zincblende zinc selenide, N_Se center; HSE06, relaxed; position of the donor transition level below the conduction band edge E_C, using a hybrid functional with structural relaxation 2.41 eV; acceptor transition level of the defect relative to the valence band maximum, from a relaxed hybrid-functional calculation 0.10 eV; energy separation between the deepest defect level and the closer band edge in the relaxed hybrid-DFT calculation 0.10 eV
zincblende beryllium telluride, N_Te center; HSE06's form, relaxed; position of the donor transition level below the conduction band edge E_C, using a hybrid functional with structural relaxation 3.30 eV